First-principles data

r2SCAN predicts that hexagonal Fe3YSi2 [P6/mmm] has an unscreened Drude plasma frequency ħω_p of 1.69 eV, a minimum unscreened plasma energy over polarizations of 1.62 eV, a lowest bulk plasmon energy of 17.88 eV, a −Re(ε)/Im(ε) at a wavelength of 633 nm of 0.07, a solar absorptance α_s (opaque) of 44 % and a visible light transmittance of a 10 nm film of 26 %.
r2SCAN predicts that tetragonal W4VTa [P4/mmm] has an unscreened Drude plasma frequency ħω_p of 6.56 eV, a minimum unscreened plasma energy over polarizations of 6.11 eV, a lowest bulk plasmon energy of 15.49 eV, a −Re(ε)/Im(ε) at a wavelength of 633 nm of 0.04, a solar absorptance α_s (opaque) of 37 % and a visible light transmittance of a 10 nm film of 20 %.